## HfO2 with a crystalline ScWN2 overlayer, with 4.5 interfacial O atoms per nm²
r²SCAN with HSE06 band edges results
remark: a learned potential made the glass; doubtful
Schottky barrier Φp: 3.473 eV

## TaNi2Ga/ZnTe (001) contact
r2SCAN results
interface energy E_int: 0.99 J m-2

## ReSi/Si (001) contact, with P segregated at the interface
r2SCAN results
interface energy E_int: 1.30 J m-2

## Im-3m Cr(100) on F-43m AlP(110)
r²SCAN+rVV10 results
remark: this method failed a lab check: work of separation
W_sep: 2.10 J m-2

## tetragonal PbF4 (001) with a tetragonal GeO2 (100) overlayer
r²SCAN+rVV10 with HSE06 band edges results
VBO (GeO2 relative to PbF4): 1.17 eV
CBO (GeO2 relative to PbF4): 1.17 eV

## Ba3Ti on amorphous ZrO2
r²SCAN with HSE06 band edges results
remark: a learned potential made the glass; doubtful
Schottky barrier Φp: 4.377 eV

## chromium in gold
r2SCAN results
concentration derivative of the stacking fault energy: 1.510 mJ/m² per at.%
stacking fault energy of the pure metal: 32.428 mJ/m²
misfit volume ΔV: -1.856 Å^3

## mullite-type Bi2Al4O9 (010) with a hexagonal MoS2 (0001) overlayer
r²SCAN+rVV10 with HSE06 band edges results
VBO (MoS2 relative to Bi2Al4O9): 0.76 eV
CBO (MoS2 relative to Bi2Al4O9): -1.65 eV

## P6422 TaSi2(10-10) on Pnma Ca3AsN(100)
r²SCAN+rVV10 with HSE06 band edges results
remark: this method failed a lab check: a barrier's change between two metals on one substrate
Schottky barrier Φn: 0.57 eV
Schottky barrier Φp: 1.06 eV

## Fm-3m NiSi2(111) on C2/m MgV2O6(001)
r²SCAN+rVV10 results
remark: this method failed a lab check: work of separation
W_sep: 1.00 J m-2

## I4mm BaSrTi2O6(100) [perovskite (110)] on P-4m2 InGaSb2(100) [zincblende (110)]
r²SCAN+rVV10 with HSE06 band edges results
VBO (BaSrTi2O6 relative to InGaSb2): -3.27 eV
CBO (BaSrTi2O6 relative to InGaSb2): -0.08 eV

## Cmcm TiSi2(010) on Fm-3m YSe(100)
r²SCAN+rVV10 results
W_sep: 2.05 J m-2
d_min (film–substrate): 2.78 Å
Φ(TiSi2) − Φ(YSe): 2.61 eV

## Y2Au on SiGe(001)
r2SCAN results
interface energy E_int: -0.75 J m-2

## SrHfO3/AgNbO3 interface on KNbO3(001)
a dielectric-dependent hybrid+SOC results
remark: this method failed a lab check: barrier for electrons
CBO (AgNbO3 relative to SrHfO3): -2.900 eV

## TiC/O-terminated diamond (110) contact
r2SCAN results
interface energy E_int: -2.70 J m-2

## ZrO2 with a largely disordered Ni3Zr overlayer, with 7 interfacial O atoms per nm²
r2SCAN results
remark: a learned potential made the glass; this method failed its lab check
WF_eff: 4.090 eV

## PdGa on ZnO(0001)
r2SCAN results
interface energy E_int: 1.47 J m-2

## cubic HfN (100) grown on orthorhombic Ag2BaSnSe4 (001)
r²SCAN+rVV10 results
d_min (film–substrate): 2.72 Å
interface dipole potential step ΔV: -1.81 eV

## fluorite-type DyH2 (110) grown on cubic ScB12 (110)
r²SCAN+rVV10 results
W_sep: 3.39 J m-2
d_min (film–substrate): 1.28 Å
Φ(DyH2) − Φ(ScB12): -2.08 eV

## P-62m Pd2Ge(11-21) on Pm-3m ScAl3(111)
r²SCAN+rVV10 results
W_sep: 2.80 J m-2
d_min (film–substrate): 2.43 Å
Φ(Pd2Ge) − Φ(ScAl3): 0.54 eV

## tetragonal NbPd3 (001) grown on CsCl-type HoHg (100)
r²SCAN+rVV10 results
W_sep: 3.66 J m-2
d_min (film–substrate): 2.56 Å
Φ(NbPd3) − Φ(HoHg): 0.98 eV

## monoclinic Pd5B2 (100) grown on α-SnWO4 (010)
r²SCAN+rVV10 results
remark: this method failed a lab check: work of separation
W_sep: 1.43 J m-2

## PtPb4/BeTe (110) contact
r²SCAN with HSE06 band edges results
remark: this method failed its lab check
Schottky barrier Φn: 1.63 eV
Schottky barrier Φp: 0.78 eV

## Ti3SiC2/Si (001) contact
r²SCAN with HSE06 band edges results
remark: this method failed its lab check
Schottky barrier Φn: 0.46 eV
Schottky barrier Φp: 0.66 eV